Calculated properties

## Ba6ZrO8 (barium zirconium oxide) (Fm-3m, No. 225), temperature: 300
Boltzmann equation in the hybrid HSE06 results
HSE06-BTE ⟨κl⟩ at 300 K: 1.67 W m-1 K-1
LTC in the most thermally resistive direction at 300 K from the phonon Boltzmann equation at the HSE06 level: 1.67 W m-1 K-1
ratio of maximum to minimum directional lattice thermal conductivity at 300 K from the Boltzmann transport equation with HSE06: 1.00
mean relative phonon linewidth at 300 K (BTE, HSE06): 6.70 %
relative coherence contribution to the lattice thermal conductivity at 300 K (BTE, HSE06): 24.00 %

## Sm3WO6(BO3) (P6_3, No. 173)
r²SCAN+rVV10 results
remark: 4f moments left out
total magnetic moment per atom: 0.00 Bohr magnetons per atom

## Li2Ca2Sn3 intermetallic (Cmcm, No. 63)
r²SCAN results
calculated density: 4.17 g/cm³
decomposition energy ΔEd (compound minus competing phases): 43 meV per atom
cohesive energy: 3.01 eV per atom
density of states at the Fermi level: 0.44 per eV per atom

## Ta7W5 (Cmmm), (061) surface
r²SCAN results
surface energy γ: 2.95 J m⁻²

## pentavanadium octasulfide (V5S8) (C2/m, No. 12)
r²SCAN+rVV10 with the gap of HSE06, with independent particles results
thin-film extinction coefficient (k) at λ = 365 nm: 1.41
film refractive index at 365 nm: 3.15

## CdGa4As4Se (R3m, No. 160)
r²SCAN results
bulk modulus: 67 GPa

## Ni2AlGe3 (nickel aluminum germanide) (P-4m2, No. 115)
PBEsol results
ΔEf: -0.35 eV per atom

## CuCdAlS3 (copper cadmium aluminum sulfide) (C222_1, No. 20), bands: hse06, direction: fastest, kelvin: 300, field: 100, length: 50
ensemble Monte Carlo (on r²SCAN's valleys corrected by HSE06) results
maximum of the electron velocity–field curve: 1.82 10⁷ cm/s
field strength at which the electron drift velocity rises to 90% of its maximum: 51 kV/cm
electric field at peak electron drift velocity: 70 kV/cm
drop in electron drift velocity from its peak to its value at twice the peak field: 34 %
v_drift (electrons, F = 100 kV/cm): 1.58 10⁷ cm/s
average electron energy at 100 kV/cm: 0.596 eV

## Tb4GaS3 (terbium gallium sulfide) (Pm-3m, No. 221)
r²SCAN results
ΔEf: -1.95 eV per atom

## SrTi2O5 (strontium titanium oxide) (Pnma, No. 62), (110) face
r²SCAN results
surface energy γ: 0.95 J m⁻²

## ZrSnTe4 (zirconium tin telluride) (Cmc2_1, No. 36)
HSE06+D3 results
computed direct band gap: 0.46 eV
calculated density: 6.85 g/cm³
decomposition energy ΔEd (compound minus competing phases): 27 meV per atom

## TlCaZrF7 (Cmcm)
an optimally tuned hybrid with spin-orbit coupling results
computed Eg: 8.97 eV